First-principles data

mBJ gives C$_{10}$H$_{14}$O$_{4}$Pt (#2) (remark: doubtful) a mean electron mass of 5.30 electron masses.
evGW0@r2SCAN predicts that BaBiSe$_{2}$F (#129) (+1% axial strain in the [110] direction) has a computed smallest direct gap of 0.760 eV.